{"formula": "Mo2LaB2", "sg": "I4/mmm", "xc": "PBEsol", "c-axis resistivity scaling figure of merit (ρ_0λ) [10⁻¹⁶ Ω m²]": 58.63}